Calculated properties

crystal; space group; case; functional; remark; surface formation energy [J/m2]
trigonal SrSiV₂O₈; P-3, trigonal; (10-10) face, thickness t = 13.8 Å; r2SCAN; -; 0.93
trigonal GePbC; P-3m1, trigonal; (11-20) face, thickness t = 7.7 Å; r2SCAN; -; 0.89
rhombohedral Ca-In compound Ca₄In₃; R-3, rhombohedral; (10-10) face, thickness t = 8.3 Å; HSE06; doubtful: it includes the strain energy of another functional's geometry; 0.65
cubic Ta-V-Ru compound TaV₂Ru; F-43m, cubic; (110) face, thickness t = 8.6 Å; r2SCAN+SOC; doubtful: it includes the strain energy of another functional's geometry; 2.89
MnAu3; I4/mmm; (100) surface, 6.0 Å film; PET-OMat-S (machine-learned potential); -; 1.02
tetragonal Sc₆C₂Bi₃; I4/mmm, tetragonal; (101) face, thickness t = 13.0 Å; PBEsol; -; 1.04
MnP-type nickel germanide; -; (010) face, thickness t = 5.1 Å; r2SCAN+rVV10; doubtful: it includes the strain energy of another functional's geometry; 1.80
orthorhombic Cu₃SbTe₄; Pmn2₁, orthorhombic; (010) face, thickness t = 14.6 Å; PET-MAD-S 1.6 (machine-learned potential); -; 0.25